formula & space group & case & functional & result \\
\hline
Pt3Zn5 & Pmm2 & biaxially strained by +1.5% in the (001) plane & GGA-PBE & average volume per atom 15.1 Å³ per atom \\
Ba2ZrTiO6 & P4/mmm & - & PBE0 & calculated smallest direct gap 4.173 eV \\